Calculated properties

With DFT-r2SCAN, we obtain for tantalum phosphide (P6_3/mmc) a shear modulus of 111 GPa and a Young's modulus of 284 GPa.

With DFT-r2SCAN, we obtain for ReSi3P3 (Pm) a volume of 19.0 Å³/atom.

With r2SCAN+rVV10, we obtain for CuHgAlTe3 (C222_1) a density of 6.35 g/cm³, an energy above competing phases of 9 meV/atom and a cohesive energy of 3.00 eV/atom.

With DFT-r2SCAN, we obtain for La2Hg5Ga3 (Cmmm) a volume of 24.6 Å³/atom.

With DFT-r2SCAN, we obtain for NdEuNi4 (F-43m) a formation energy of -0.21 eV/atom.

With r2SCAN+rVV10, we obtain for CsHf2GeTe2 (P6_3/mmc) (face: (0 0 1)) a mean surface energy of the equilibrium shape of 0.64 J/m², a flatness of the equilibrium shape of 1.46, an elongation of the equilibrium shape of 1, a formation energy of a 5 nm particle of -0.835 eV per atom and a share of the equilibrium shape on {0001} of 41 %.

With G0W0 from r2SCAN, before the exciton, we obtain for LiBaSr2CuSc2O5Te2 (I-4m2) a calculated band gap by G0W0, before the exciton of 3.30 eV.

Calculations on the LaNbNi2Si2 (10-13) surface (P-6m2) (treated as non-magnetic) with DFT-r2SCAN yield a surface energy of 1.83 J/m2.

Calculations on the CrSn2O4(PO4)2 (101) surface (P-1) with band alignment in G0W0 (on r2SCAN's bands) yield an ionisation energy by G0W0 of 10.72 eV and an electron affinity by G0W0 at the most stable face of 5.66 eV.

Calculations on RbKBa4SbAsO2 (Pmma) with r2SCAN+rVV10 yield a formation energy of -1.70 eV/atom.

Calculations on Ni7Cu6AlGe2 (Pmmm) with DFT-r2SCAN yield a formation energy of -0.18 eV/atom.

Calculations on pyrite-type CdS2 (Pa-3) with DFT (LDA) yield a formation energy of -0.39 eV/atom.

Calculations on Na2Li3Fe5O10 (R-3m) with r2SCAN+U+rVV10 (remark: the magnetic order is undecided) yield a largest atomic moment of 4.01 μB, a magnetisation of 0.00 T and a lead of parallel spins over the best other order of -2 meV per magnetic atom.

Calculations on the Ni4TlPb4Bi8 (010) surface (P2_1) (treated as non-magnetic) with DFT-r2SCAN yield a surface energy of 0.16 J/m2.

Calculations on La3AsSe3 (R3c) with DFT-HSE06 yield a calculated band gap of 1.45 eV.

Calculations on Ga7P7H3Cl3 (Pmn21) with DFT-HSE06 yield a calculated least direct gap of 2.62 eV and a calculated band gap with spin-orbit coupling of 2.61 eV.